Calculated properties

r2SCAN on HSE06 geometries run on HfO2 [Pca21], C on O's site next to a vacancy of O, charge +1, spin 1/2, on the O site with 4 Hf at a mean 2.18 Å and the O site with 4 Hf at a mean 2.18 Å, about C1 symmetry, nucleus: Hf with 5 O at 2.04 to 2.20 Å and 1 C at 2.18 Å, 2.18 Å from the atom with the most spin (remark: this charge is never the stable one; the electron may be partly the host's own; the isotropic part lacks core polarization) finished: isotropic component of the ¹⁷⁷Hf hyperfine tensor = -29.5 MHz, axial part (A∥ − A_iso)/2 of the ¹⁷⁷Hf hyperfine tensor = 1.02 MHz